Simulation summary

With r2SCAN+SOC, we obtain for holes in rhombohedral Ba3LaScS6 (R-3c, no. 167) a Seebeck coefficient at 300 K and a carrier concentration of 1e+21 cm⁻³ of 123 μV/K. Calculations on the 193Ir Mössbauer spectrum of tetragonal Co3Ni12Ir (P4/mmm, no. 123) with DFT-r2SCAN yield a nuclear quadrupole splitting of Ir of -0.55 mm/s, a Vzz at the Ir nucleus of -3.59 ×10²¹ V/m² and an electric field gradient asymmetry η at the iridium nucleus of 0.00. With DFT-r2SCAN, we obtain for monoclinic Sm2RuGe2 (C2/m, no. 12) a Vzz at the Ru nucleus of -4.50 ×10²¹ V/m², an electric field gradient asymmetry η at the ruthenium nucleus of 0.73, a Ru quadrupolar coupling constant CQ (absolute value) of 50.1 MHz and a highest nuclear quadrupole resonance frequency of ruthenium of 13.8 MHz. With DFT-HSE06, we obtain for Hf-site Cr in HfSiO glass (atomic ratio Hf:Si:O = 16.7:16.7:66.7) (mean over sites) (remark: this method missed its lab check; a learned potential made the glass) a vertical defect level above Ev, charge state +2 to +1 of 2.01 eV, an EC − Et, vertical transition +2 → +1 of 3.95 eV, a vertical defect level above Ev, charge state +1 to 0 of 2.63 eV, an EC − Et, vertical transition +1 → 0 of 3.30 eV, a vertical defect level above Ev, charge state 0 to +1 of -0.03 eV and an EC − Et, vertical transition 0 → +1 of 5.98 eV.